First-principles data

At the r²SCAN level, Be2MgO10Si2Y2 (P2_1/c) shows a volumetric mass density of 4.16 g/cc, a decomposition energy ΔEd (compound minus competing phases) of -18 meV atom⁻¹ and a cohesive energy of 6.61 eV atom⁻¹. According to r2SCAN+rVV10, Cu3Mg2Rh (R-3m) has a volumetric mass density of 6.62 g/cc, a decomposition energy ΔEd (compound minus competing phases) of 20 meV atom⁻¹, a cohesive energy of 3.84 eV atom⁻¹ and an electronic density of states at the Fermi level N(EF) of 0.41 per eV per atom. According to r2SCAN+rVV10, skippenite (Bi2Se2Te) has a volumetric mass density of 7.55 g/cc, a decomposition energy ΔEd (compound minus competing phases) of 41 meV atom⁻¹ and a cohesive energy of 2.95 eV atom⁻¹. In the lab, Bi2Se2Te (R-3m) shows a density of 7.94 g/cm³ (tetradymite structure, from X-ray cell). According to r2SCAN+rVV10, NaO4ScTi (Pmc2_1) has a volumetric mass density of 3.92 g/cc, a decomposition energy ΔEd (compound minus competing phases) of 5 meV atom⁻¹ and a cohesive energy of 6.39 eV atom⁻¹. At the r²SCAN level, C2HfZr2 (C2/m) shows a volumetric mass density of 8.27 g/cc, a decomposition energy ΔEd (compound minus competing phases) of 3 meV atom⁻¹, a cohesive energy of 7.49 eV atom⁻¹ and an electronic density of states at the Fermi level N(EF) of 0.37 per eV per atom. At the r²SCAN level, Al4Sb3N (P-43m) shows a volumetric mass density of 4.39 g/cc, a decomposition energy ΔEd (compound minus competing phases) of 380 meV atom⁻¹, a cohesive energy of 3.58 eV atom⁻¹ and an electronic density of states at the Fermi level N(EF) of 0.22 per eV per atom. According to r2SCAN+rVV10, F5InMg (C2/c) has a volumetric mass density of 4.29 g/cc, a decomposition energy ΔEd (compound minus competing phases) of 27 meV atom⁻¹ and a cohesive energy of 4.53 eV atom⁻¹. According to r2SCAN+rVV10, Na2Pb3Br8 (R-3m) has a volumetric mass density of 4.78 g/cc, a decomposition energy ΔEd (compound minus competing phases) of 57 meV atom⁻¹ and a cohesive energy of 3.03 eV atom⁻¹. According to r²SCAN, B2BaHfO6 (R-3) has a volumetric mass density of 5.53 g/cc, a decomposition energy ΔEd (compound minus competing phases) of -34 meV atom⁻¹ and a cohesive energy of 6.99 eV atom⁻¹. According to r²SCAN, ellisite (AsS3Tl3) has a volumetric mass density of 6.72 g/cc, a decomposition energy ΔEd (compound minus competing phases) of 6 meV atom⁻¹ and a cohesive energy of 2.95 eV atom⁻¹. When it is measured, the density is 7.1 g/cm³ (ellisite, synthetic). According to r²SCAN, Tm2Sn2O7 (Fd-3m) has a volumetric mass density of 8.37 g/cc and a decomposition energy ΔEd (compound minus competing phases) of -32 meV atom⁻¹. At the r2SCAN+rVV10 level, Sc4AlN3 (P63/mmc) shows a volumetric mass density of 3.78 g/cc, a decomposition energy ΔEd (compound minus competing phases) of 39 meV atom⁻¹, a cohesive energy of 6.16 eV atom⁻¹ and an electronic density of states at the Fermi level N(EF) of 0.25 per eV per atom. According to r2SCAN+rVV10, cesium ruthenate (Pnma) has a volumetric mass density of 4.69 g/cc, a decomposition energy ΔEd (compound minus competing phases) of -51 meV atom⁻¹ and a cohesive energy of 4.34 eV atom⁻¹. According to r²SCAN, tetragonal ZrOS (P4/nmm) has a volumetric mass density of 5.60 g/cc, a decomposition energy ΔEd (compound minus competing phases) of 29 meV atom⁻¹ and a cohesive energy of 6.60 eV atom⁻¹. In experiments on ZrOS (phase not stated), the density is 4.87 g/cm³. According to r²SCAN, CrRh3 (Pm-3m) has a volumetric mass density of 11.05 g/cc, a decomposition energy ΔEd (compound minus competing phases) of -27 meV atom⁻¹, a cohesive energy of 5.11 eV atom⁻¹ and an electronic density of states at the Fermi level N(EF) of 0.95 per eV per atom. According to r²SCAN, Sr-gehlenite (Al2O7SiSr2) (Cmm2) has a volumetric mass density of 3.78 g/cc, a decomposition energy ΔEd (compound minus competing phases) of 22 meV atom⁻¹ and a cohesive energy of 6.25 eV atom⁻¹.